Calculated properties

[DFT (r2SCAN)] ZrIr in P2_1/m, neutral Ir vacancy defect (Vac(Ir)) (11-fold site), supercell of 32 atoms: average outward movement of the atoms coordinating the defect site = 0.007 angstrom, maximum host-atom displacement = 0.176 angstrom
[PBEsol+DMFT] NaLiNiO2 in P3m1: largest long-lived d-shell local moment in the paramagnetic state = 1.886 μ_B, largest instantaneous d-electron local moment = 1.918 μ_B
[PBEsol+D3] RbAgF2 in R-3m, (11-20) face, slab thickness = 12.3 Å: E_vac − E_CBM = 2.34 eV
[optPBE-vdW] Mg2AuZn3 in R-3m, Cu substituting for Mg, 1 in 8 (remark: doubtful: it includes the strain energy of another functional's geometry): energy of substitution = 0.62 eV
[DFT (r2SCAN)] Ti4TaN4 in I4/m, (100) surface, 13.3 Å film: avg. NN distance r_NN = 2.033 angstrom, distance between the top and bottom atomic planes of the slab = 12.68 angstrom, separation of the closest pair of atoms = 1.927 angstrom
[DFT (LDA)] Ti2WCo3AlGe2 in Pm: total magnetic moment per atom = 0.00 μ_B/atom
[N12] Co3NiCu3 in Fmm2: N(E) within ~0.4 eV of E_F = 0.948 states/eV per atom, spin polarization around the Fermi energy = -56.87 %, largest on-site spin moment = 1.510 μ_B
[DFT-PBEsol] AuInTe2 in I-42m: bulk modulus = 19 GPa